r2SCAN run on monoclinic HfZr3O8 (space group Pm) finished: mean separation ⟨d⟩ between hafnium and its 9 closest neighbors = 2.267 Å, mean separation ⟨d⟩ between zirconium and its 9 closest neighbors = 2.276 Å